crystal  space group  functional  cell volume per atom [A^3/atom]
Pt2AcGe2  I4/mmm  DFT-r2SCAN  21
Zn3Pb8F22  P-1  DFT-r2SCAN  15